First-principles data

Formula & Symmetry & Theory & Remark & Result \\
\hline
InOBr & Pmmn & hybrid DFT (HSE06) & - & calculated energy gap 3.26 eV \\
DyTlP2Se6 & P21 & r²SCAN+rVV10 & without LO-TO splitting & ω_max(Γ) 505 1/cm \\
HfK2Te3 & P63/mcm & a learned potential, on a structure that the potential relaxed and DFT didn't & - & MLIP-relaxed volume (no DFT relaxation) 34.74 Å³ per atom; formation energy from a machine-learning potential on its own relaxed structure without DFT relaxation -1.146 eV per atom; ML-potential decomposition energy (negative if stable, structure relaxed by the potential and not by DFT) 13 meV atom⁻¹ \\
CdScCsPo3 & Cmcm & r²SCAN+rVV10 & - & magnetic moment per atom 0.00 μB per atom \\
CrLiTe2 & P-3m1 & r²SCAN+rVV10 & - & hole effective mass in the heaviest direction 1.23 m₀; splitting between the top two valence bands at the VBM 0.27 eV; minimum energy separation to the next conduction band for states near the CBM 0.17 eV; smallest separation ΔE_min to the next band for near-edge hole states 0.01 eV \\
Al3Li5Si2P2 & I-4m2 & hybrid DFT (HSE06) & - & calculated energy gap 1.03 eV \\
CdCuLiS2 & P3m1 & DFT (r2SCAN) & - & heat of formation -0.80 eV per atom \\
ThSnAs & P4/nmm & r²SCAN+rVV10, from the optical spectrum & - & ω_p,intra 5.00 eV \\